Computed values

| compound | symmetry | theory | result |
|---|---|---|---|
| MnCu3Au2 | Fddd | r²SCAN | Mn 3d orbital occupancy per atom 5.5; mean energy of the filled manganese 3d states measured from the Fermi level -3.38 eV; Cu 3d orbital occupancy per atom 9.8; mean energy of the filled copper 3d states measured from the Fermi level -2.76 eV; Au 5d orbital occupancy per atom 9.7; mean energy of the filled gold 5d states measured from the Fermi level -5.23 eV |
| LaGaAl | C2/m | r²SCAN | Ga 4p orbital occupancy per atom 2.1; mean energy of the filled gallium 4p states measured from the Fermi level -2.32 eV; Al 3p orbital occupancy per atom 2.0; mean energy of the filled aluminum 3p states measured from the Fermi level -2.83 eV |